Formula & Case & Theory & Remark & Initial-state O 1s binding energy relative to the average for oxygen in the defect-free film [eV] & Initial-state O 1s core-level shift (CLS) from the same atom's binding energy in the pristine structure [eV] \\
\hline
amorphous InGaZnO4 of low density (5.24 g/cm³) & O atom (bonded to 2 In and 2 Zn; 3.75 Å from the defect) at interstitial H (charge +1; as a hydroxyl; nearest metals In at 2.8 Å, Zn at 2.9 Å, In at 3.0 Å, Zn at 3.0 Å and In at 3.1 Å) & r2SCAN & not checked against measurements; a learned potential made the glass; includes a lasting rearrangement of the glass; without the cell's charged background, about 0.2 eV higher per unit of positive charge; with the core hole its sign may differ & -0.53 & -0.33 \\